NH2/OH/NH-terminated a-Si2N2O (1.7, 3.4 and 3.4 groups/nm², respectively), etch step (*N)(*O)2Si(NH2) + HF(g) → (*N)(*O)SiF(NH2) + *OH (HF breaking the Si-O back bond, with a neighbouring group of the surface as the proton's relay), at the Si atom initially bonded to two O (1.63, 1.64 Å) and two N (1.71, 1.72 Å), 1.63 Å bond cleaved, 1.18 nm² surface cell; r2SCAN+rVV10 (remark: one patch of a glass that a learned potential made; one site of one small amorphous model; the surface is metastable, as it has a lower form); zero-point correction to the activation barrier (from the adsorbed state) 0.00 eV; zero-point correction to the transition-state energy (relative to the separated reactants) 0.11 eV; zero-point correction to the adsorption energy before reaction 0.1 eV
AlN(000-1) under H coverage, reaction NH2(g) + H* → NH3(g) (abstraction by a radical) at a surface N atom, 3/4 of top-layer atoms capped by H, 1.00 nm² supercell; r2SCAN+rVV10; zero-point correction to the activation barrier (from the adsorbed state) -0.16 eV; zero-point correction to the transition-state energy (relative to the separated reactants) -0.02 eV; zero-point correction to the adsorption energy before reaction 0.14 eV; zero-point correction to the reaction energy (from the separated reactants to the separated products) 0.10 eV